First-principles data

Hf(AsO4)F (space group C2/m)
functional: r2SCAN shifted to the HSE06 gap
long-wavelength limit of the optical refractive index n_∞: 1.78
electronic contribution to the dielectric constant: 3.17
index of refraction at 589 nm: 1.80
long-wavelength birefringence: 0.060
optical birefringence at 589 nm: 0.063
V-number: 55

RbMgVO4 (space group F-43m)
functional: r2SCAN shifted to the HSE06 gap
long-wavelength limit of the optical refractive index n_∞: 1.63
electronic contribution to the dielectric constant: 2.65
index of refraction at 589 nm: 1.66
V-number: 29
photon energy at which the direct absorption coefficient reaches 1 μm⁻¹: 5.52 eV
calculated offset of the absorption onset above the band gap: 0.23 eV

C18H18N8Pd (space group P-1)
functional: r2SCAN+rVV10 shifted to the HSE06 gap
long-wavelength limit of the optical refractive index n_∞: 1.90
electronic contribution to the dielectric constant: 3.61
index of refraction at 589 nm: 1.98
long-wavelength birefringence: 0.552
optical birefringence at 589 nm: 0.662
V-number: 13

Co3S4 (space group C2/m, monoclinic)
functional: r2SCAN shifted to the HSE06 gap
long-wavelength limit of the optical refractive index n_∞: 4.19
electronic contribution to the dielectric constant: 17.5
index of refraction at 589 nm: 5.10
long-wavelength birefringence: 0.306
optical birefringence at 589 nm: 2.300
photon energy at which the direct absorption coefficient reaches 1 μm⁻¹: 1.32 eV

AcNpTiO6 (space group P312)
functional: r2SCAN shifted to the HSE06 gap
long-wavelength limit of the optical refractive index n_∞: 2.06
electronic contribution to the dielectric constant: 4.24
index of refraction at 589 nm: 2.13
long-wavelength birefringence: 0.194
optical birefringence at 589 nm: 0.248
V-number: 15

LaPtSb (space group F-43m)
functional: r2SCAN+rVV10 shifted to the HSE06 gap
long-wavelength limit of the optical refractive index n_∞: 4.10
electronic contribution to the dielectric constant: 16.8
index of refraction at 589 nm: 5.60
photon energy at which the direct absorption coefficient reaches 1 μm⁻¹: 0.94 eV
calculated offset of the absorption onset above the band gap: 0.06 eV
photon energy at which the direct absorption coefficient reaches 10 μm⁻¹: 1.62 eV

PbLiCsF6 (space group P312, trigonal)
functional: r2SCAN shifted to the HSE06 gap
long-wavelength limit of the optical refractive index n_∞: 1.47
electronic contribution to the dielectric constant: 2.15
index of refraction at 589 nm: 1.48
long-wavelength birefringence: 0.009
optical birefringence at 589 nm: 0.010
V-number: 48

C18H12Cl3OP (space group P-1, triclinic)
functional: r2SCAN+rVV10 shifted to the HSE06 gap
long-wavelength limit of the optical refractive index n_∞: 1.82
electronic contribution to the dielectric constant: 3.33
index of refraction at 589 nm: 1.87
long-wavelength birefringence: 0.115
optical birefringence at 589 nm: 0.126
V-number: 22

Cs2GeO2S (space group C2/m)
functional: r2SCAN+rVV10 shifted to the HSE06 gap
long-wavelength limit of the optical refractive index n_∞: 1.78
electronic contribution to the dielectric constant: 3.17
index of refraction at 589 nm: 1.81
long-wavelength birefringence: 0.134
optical birefringence at 589 nm: 0.151
V-number: 31

InRbAs2O7 (space group P-1, triclinic)
functional: r2SCAN shifted to the HSE06 gap
long-wavelength limit of the optical refractive index n_∞: 1.68
electronic contribution to the dielectric constant: 2.84
index of refraction at 589 nm: 1.71
long-wavelength birefringence: 0.010
optical birefringence at 589 nm: 0.010
V-number: 47

HgCeRbTe3 (space group Cmcm, orthorhombic)
functional: r2SCAN+rVV10 shifted to the HSE06 gap
long-wavelength limit of the optical refractive index n_∞: 2.55
electronic contribution to the dielectric constant: 6.50
index of refraction at 589 nm: 2.80
long-wavelength birefringence: 0.155
optical birefringence at 589 nm: 0.212
photon energy at which the direct absorption coefficient reaches 1 μm⁻¹: 2.50 eV

CoCsF6 (space group C2/m, monoclinic)
functional: r2SCAN+U shifted to the HSE06 gap
long-wavelength limit of the optical refractive index n_∞: 1.73
electronic contribution to the dielectric constant: 2.98
index of refraction at 589 nm: 1.80
long-wavelength birefringence: 0.021
optical birefringence at 589 nm: 0.025
V-number: 11

Li2AgPtCl8 (space group P-1)
functional: r2SCAN shifted to the HSE06 gap
long-wavelength limit of the optical refractive index n_∞: 2.67
electronic contribution to the dielectric constant: 7.10
index of refraction at 589 nm: 1.54
long-wavelength birefringence: 1.710
optical birefringence at 589 nm: 2.416
photon energy at which the direct absorption coefficient reaches 1 μm⁻¹: 1.38 eV

beta-Ag2CO3
functional: r2SCAN shifted to the HSE06 gap
long-wavelength limit of the optical refractive index n_∞: 1.98
electronic contribution to the dielectric constant: 3.91
index of refraction at 589 nm: 2.05
long-wavelength birefringence: 0.157
optical birefringence at 589 nm: 0.179
photon energy at which the direct absorption coefficient reaches 1 μm⁻¹: 2.84 eV

MnSmSbO (space group P4/nmm, tetragonal)
functional: r2SCAN shifted to the HSE06 gap
long-wavelength limit of the optical refractive index n_∞: 3.14
electronic contribution to the dielectric constant: 9.88
index of refraction at 589 nm: 3.77
long-wavelength birefringence: 0.202
optical birefringence at 589 nm: 0.000
photon energy at which the direct absorption coefficient reaches 1 μm⁻¹: 1.45 eV

Ag5KS3 (space group P-62c, hexagonal)
functional: r2SCAN shifted to the HSE06 gap
long-wavelength limit of the optical refractive index n_∞: 2.56
electronic contribution to the dielectric constant: 6.54
index of refraction at 589 nm: 2.96
long-wavelength birefringence: 0.068
optical birefringence at 589 nm: 0.082
photon energy at which the direct absorption coefficient reaches 1 μm⁻¹: 1.91 eV